{"compound": "carbon on the oxygen site near the interface of a-SiO2 on a-InGaZnO4", "system": "6.4 Å into the a-InGaZnO4 from interface 2", "method": "HISS", "remark": "one site in one model; shallow levels aren't counted; includes a wider rearrangement of the stack; its depth differs with its charge", "energetically favored charge state with the Fermi level at the top of the valence band of amorphous InGaZnO4 [e]": 6, "equilibrium charge state at E_F = E_C in a-InGaZnO4 [e]": 4}
{"compound": "amorphous ZrF4", "system": "reaction ZrH3* + F* → Zr vacancy + ZrH3F(g) at a top Zr atom (originally bonded to 6 F), 1.39 nm² cell", "method": "rev-vdW-DF2//r²SCAN+rVV10", "remark": "not checked against measurements; one site of one small amorphous model", "ΔE_des of the etch product [eV]": 3.54}
{"compound": "the reaction Ru(cymene)(chd)* → Ru(chd)* + cymene* on Ru(10-15) precovered with 5.9 NH per nm²", "system": "1.69 nm² cell, chd: 1,3-cyclohexadiene, cymene: p-cymene", "method": "rev-vdW-DF2", "remark": "this method missed its lab check on clean surfaces' barriers; the layer rearranges into a higher form than its reference, and a lower one may exist; an adsorbate's ring lies on the surface, and has nearly left its metal; an adsorbed state may be short-lived; the barrier may be far too high, as the path may not begin at the reactant's lowest pose; the search may have missed a lower arrangement of the layer", "E_TS − E_IS, with the adsorbed reactant as initial state [eV]": 1.16}
{"compound": "iridium dioxide", "space_group": "P42/mnm", "system": "V_Ir–P complex, P coordinated by 6 O, vacancy formation energy included, P referenced to P2 gas and removed Ir to elemental Ir", "method": "PBEsol on rescaled r²SCAN geometries", "remark": "not checked against measurements", "dissolution energy neglecting zero-point vibrations [eV]": -3.10, "heat of solution with the ZPE correction calculated in r2SCAN [eV]": -3.05}
{"compound": "α-cristobalite SiO2(101) surface with 4.9 single silanol groups per nm²", "system": "band of the Si-O stretch of OH bonded to Si (mixed with the bend of OH bonded to Si; motion of the slab's own bonds; 5 modes per cell) at the reacting site before the step O-H* + Ru(EtCp)(dmpd) → O-Ru(EtCp)* + Hdmpd (dmpd = 2,4-dimethylpentadienyl), slab model with a cell area of 1.6 nm²", "method": "r²SCAN+rVV10", "remark": "such values missed their lab check in r2SCAN+rVV10", "position of the band's lowest-lying mode in the harmonic approximation [cm^-1]": 891, "harmonic wavenumber of the highest mode in the band [cm^-1]": 957}
{"compound": "zinc-blende ZnS", "system": "H in an interstitial position (H_i), total magnetic moment 0 μB for q = +1 and 1 μB for q = 0", "method": "DFT (r2SCAN)", "remark": "a lower electronic state was found; one charge is never the lowest (negative U); one vibration describes it poorly; such values missed their lab check", "S_HR in charge state +1, from the geometry of charge state 0": 100, "effective vibrational energy ħΩ of the charge +1 state along the +1/0 configuration coordinate [meV]": 26, "effective vibrational energy ħΩ of the charge 0 state along the +1/0 configuration coordinate [meV]": 26}
{"compound": "silicon carbide", "space_group": "P63mc", "system": "C-site Cl at the C-core 90° partial (Shockley type, basal plane), 4H polytype, Burgers vector 1/3⟨1-100⟩, line along ⟨11-20⟩, glide plane (0001), core structure: glide set, with the single-period reconstruction, one defect per 12.3 Å of line", "method": "DFT (r2SCAN)", "remark": "this method missed its lab check in Si; the clean core has a lower form, which was corrected for", "defect–dislocation binding energy at E_F = E_V + 0.51 eV, positive for attraction [eV]": 2.14, "defect–dislocation binding energy at E_F = E_V + 2.07 eV, positive for attraction [eV]": 4.76}
{"compound": "interstitial O2 in amorphous Ga-Zn-O (Ga:Zn = 5:1)", "method": "HSE06 (relaxed in HSE06)", "remark": "a learned potential made the glass; not checked against measurements; it may sooner change its charge at most sites; a lower hop is often missed; one hop doesn't show how mobile it is", "standard deviation across sites adjoining voids of the lowest barrier height ΔE‡ for one-step relocation of O2 (net charge 0) [eV]": 0.94}